Computed values

* Ta(CH3O)5 + Al(CH3)3 → Ta(CH3O)4(CH3) + Al(CH3O)(CH3)2 (gas-phase ligand exchange): collision-limit rate theory on ωB97M-V//ωB97X-D3(BJ) (remark: not checked against measurements; no saddle was found, and the real rate may be far lower; the pair may be trapped as a complex) log10 of an upper bound on the rate constant in cm³ molecule⁻¹ s⁻¹ (100 °C, high-pressure limit) -9.6, log10 of an upper bound on the rate constant in cm³ molecule⁻¹ s⁻¹ (200 °C, high-pressure limit) -9.6, log10 of an upper bound on the rate constant in cm³ molecule⁻¹ s⁻¹ (300 °C, high-pressure limit) -9.5, log10 of an upper bound on the rate constant in cm³ molecule⁻¹ s⁻¹ (400 °C, high-pressure limit) -9.5
* wurtzite AlN (space group P63mc), O on N's site next to Ti on Al's site, charge -1, spin 3/2, about C1 symmetry, nucleus: Ti with 3 N at 2.06 to 2.21 Å and 1 O at 2.16 Å, part of the defect and with the most spin: HSE (remark: transition-metal guests' couplings missed their lab check; much of the isotropic part may be the PAW potential's error; the orbital term is left out, and may be large) isotropic ⁴⁷Ti hyperfine coupling a 8.34 MHz
* Ge–Si bond cleavage in GeH2(SiH3)-SiH3 (a cluster model of SiGe) by F⁻ in aqueous solution, microsolvated with 1 extra H2O, 1 mol·L⁻¹ etchant, adduct-free direct route: r2SCAN-D4/SMD//B3LYP-D4 (remark: this method missed its lab check; with so few waters the separated reactants lie too high, so the etchant seems too reactive) Gibbs energy of the reactant complex relative to the separated reactants (25 °C) 27.9 kJ/mol, Gibbs energy of the first transition state relative to the separated reactants (Ge-F forms, Ge-O forms and Ge-Si breaks, 25 °C) 130.4 kJ/mol, Gibbs energy of the intermediate relative to the separated reactants (with the bond broken and a new group on the center, 25 °C) 124.3 kJ/mol, Gibbs energy of the second transition state relative to the separated reactants (H transfer, 25 °C) 123.8 kJ/mol, Gibbs energy of the product complex relative to the separated reactants (25 °C) 37.7 kJ/mol
* hafnium silicate (space group I41/amd), vacancy–La defect pair (Va_O–La_Hf), charge 0, spin 1/2, about Cs symmetry, nucleus: O with 1 Si at 1.61 Å, 1 Hf at 2.16 Å and 1 La at 2.31 Å, 5.65 Å from the atom with the most spin: HSE (remark: this charge is never the stable one) principal ¹⁷O hyperfine value (smallest in size) -5.71 MHz, principal ¹⁷O hyperfine value (middle in size) -5.74 MHz, principal ¹⁷O hyperfine value (largest in size) -8.08 MHz, core-polarization part of the isotropic ¹⁷O hyperfine coupling 0.48 MHz
* solid Mn2(C8H6)(CO)6 (C8H6 has SMILES C1=CC2=CC=CC2=C1), P-1 molecular crystal with 1 formula unit in the primitive unit cell: rev-vdW-DF2 (remark: this method missed its lab check on differences between like compounds) change in zero-point energy on sublimation -5.0 kJ/mol
* Al0.75Sc0.25N:Mg,Si (4.17 and 4.17 cat%, respectively), layered hexagonal structure with the layers fixed flat, fully relaxed, single Al32Sc12Si2Mg2N48 SQS: HSE06 on r2SCAN+rVV10 geometries (remark: this method missed its lab check) calculated band gap (counting any defect levels) 3.16 eV
* SiH3CH3(ads) → SiH2CH3(ads) + H(ads) on Si-terminated TaSi2(10-12), N(CH3)2-precovered at 3.9 nm⁻², slab area 1.53 × 10⁻¹⁴ cm² per cell: harmonic transition-state theory on rev-vdW-DF2 (remark: this method missed its lab check on clean surfaces' barriers; an adsorbed state may be short-lived; the surface itself rearranges; the layer rearranges into a higher form than its reference, and a lower one may exist; getting through the layer probably has a higher barrier) log10 of the forward rate constant in s⁻¹ (200 °C) 10.8, log10 of the forward rate constant in s⁻¹ (300 °C) 10.8, log10 of the forward rate constant in s⁻¹ (400 °C) 10.7
* amorphous In-Zn oxide (In:Zn = 1:5), Zn atom (bonded to 4 O; 2.40 Å from the defect) at interstitial H (charge -1; as H on metal; nearest metals Zn at 1.6 Å, Zn at 1.7 Å, Zn at 2.4 Å, Zn at 2.5 Å and In at 3.1 Å): LAK on r2SCAN geometries (remark: such values missed their lab check; a learned potential made the glass; usually not the lowest form at this charge) quadrupole coupling C_Q of ⁶⁷Zn -26.7 MHz
* amorphous In-Ga-Zn oxide (In:Ga:Zn = 10:1:1), O atom (neighbours Ga at 1.87 Å (which has 4 O), Zn at 1.89 Å (4 O), In at 2.24 Å (5 O), In at 2.55 Å (5 O)), defect-free, quenched sample 7, 1 eV broadening, energy scale calibrated to ZnO's measured peak: r2SCAN with half a core hole (remark: such values missed their lab check; a learned potential made the glass) onset of the O K-edge absorption (where the cross-section reaches 0.25 Mb) 531.96 eV, centroid of the O K-edge absorption (over 528 to 548 eV) 538.81 eV, peak energy of the O K-edge absorption (1st of 3 peaks) 533.9 eV, peak energy of the O K-edge absorption (2nd of 3 peaks) 537.7 eV, peak energy of the O K-edge absorption (3rd of 3 peaks) 544.2 eV
* reaction Co(iPr-dad)2(g) + 8 SiH2Cl2(g) → CoSi2(s) + 6 SiCl2(g) + 6 C2H2(g) + 4 HCN(g) + 14 H2(g) + 4 HCl(g), iPr-dad: 1,4-diisopropyl-1,4-diazabutadiene: rev-vdW-DF2 (remark: this method missed its lab check, putting depositions too far uphill) electronic reaction energy 33.58 eV, reaction free energy with each gas at 1 bar (200 °C) 13.30 eV, reaction free energy with each gas at 1 bar (300 °C) 9.75 eV, reaction free energy with each gas at 1 bar (400 °C) 6.16 eV
* amorphous InGaZnO4 of low density (5.24 g/cm³), O atom (neighbours Zn at 2.00 Å (which has 4 O), In at 2.05 Å (5 O), In at 2.14 Å (5 O), Zn at 2.18 Å (4 O)), defect-free, quenched sample 8, 1 eV broadening, energy scale calibrated to ZnO's measured peak: r2SCAN with a full core hole (remark: such values missed their lab check; a learned potential made the glass) onset of the O K-edge absorption (where the cross-section reaches 0.25 Mb) 531.76 eV, centroid of the O K-edge absorption (over 528 to 548 eV) 538.35 eV, peak energy of the O K-edge absorption (1st of 3 peaks) 533.9 eV, peak energy of the O K-edge absorption (2nd of 3 peaks) 538.4 eV, peak energy of the O K-edge absorption (3rd of 3 peaks) 543.2 eV
* Al3 Ni2 (space group P-3m1): r²SCAN (remark: not checked against measurements) bulk ballistic conductance per area at 300 K (along [10-10]) 0.575 ×10¹⁵ S/m²